First-principles data

KSbO2 (C2/c), (001) surface, 11.5 Å film
functional: DFT-PBEsol
calculated E_gap: 1.83 eV

tetragonal ZnNaSb (No. 129), Ga at the Zn position, 1 in 8
functional: PET-OMat-S (machine-learned potential)
substitution energy: 0.16 eV

PtCuAl4 (Cmme), (110) surface, 6.6 Å film
functional: DFT-PBE
electron work function: 4.27 eV

Mo, (001) film, about 11 Å thick, with Ti for the outermost Mo
functional: DFT (LDA)
electron work function: 3.59 eV